crystal; symmetry; case; method; result
intermetallic Ag4CoCuSn2; Pm; superlattice with a 2 + 2 repeat; LDA; "density of states within about 0.4 eV of the Fermi level 0.549 states/eV per atom; spin polarisation near the Fermi level -39.52 %; largest spin moment on one atom 1.189 μB"
ordered Sn0.5Ge0.5Se0.5Te0.5; Pmc2_1; -; rev-vdW-DF2; "lattice constant a 4.142 Å; lattice constant b 4.732 Å; lattice constant c 11.47 Å; density 5.878 g/cm³; mean distance to the nearest neighbour 2.728 Å; mean distance from Se to its 3 nearest neighbours 2.707 Å"